First-principles data

r2SCAN predicts that Hf₂SrBaO₆ [Imm2] has a mean atomic volume of 14.0 Å³ per atom. PET-OMat-S (machine-learned potential) predicts that PZT 50/50 [I4/m] (-0.8% biaxial strain in the (001) plane) has a mean atomic volume of 13.3 Å³ per atom. PBE gives MoZrHf₂N₄ [Pmm2] a mean atomic volume of 11.5 Å³ per atom. PBE+U predicts that huntite-type Ga₃GdB₄O₁₂ has a mean atomic volume of 10.0 Å³ per atom. MACE-MPA-0 (machine-learned potential) predicts that CoCdO₂ [R3̄m] (-3.6% biaxial strain in the (11-20) plane) has a mean atomic volume of 11.4 Å³ per atom. PBEsol predicts that MoWO₆ [P4mm] has a mean atomic volume of 13.9 Å³ per atom. PBE predicts that Sn₂GeSi₃N₈ [Pm] (-3.6% uniaxial strain along [001]) has a mean atomic volume of 12.7 Å³ per atom. PET-OMat-S (machine-learned potential) predicts that Al₂InPAs₂ [Imm2] has a mean atomic volume of 24.4 Å³ per atom.